Computed values

Within PBEsol+DMFT, NiAu5Ga2Bi2 in P3m1 is found to have a maximum PM-phase persistent d-shell moment of 0.074 μ_B, a largest equal-time local magnetic moment of any d shell of 0.956 μ_B and a quasi-particle mass in units of the bare band mass of 1.096.

Within PBEsol+DMFT, AlB2-type NbB2 in P6/mmm (+3% shear strain between [11-20] and [0001]) is found to have a maximum PM-phase persistent d-shell moment of 0.076 μ_B, a largest equal-time local magnetic moment of any d shell of 1.678 μ_B and a quasi-particle mass in units of the bare band mass of 1.060.

CaNiN in P4/mmm (under uniaxial strain of +0.8% in the [001] direction) was studied in PBEsol+DMFT, where its maximum PM-phase persistent d-shell moment equals 0.182 μ_B, its largest equal-time local magnetic moment of any d shell equals 1.027 μ_B and its quasi-particle mass in units of the bare band mass equals 1.528.

Within PBEsol+DMFT, W2NiPt in Pmmm is found to have a maximum PM-phase persistent d-shell moment of 0.123 μ_B, a largest equal-time local magnetic moment of any d shell of 1.061 μ_B and a quasi-particle mass in units of the bare band mass of 1.159.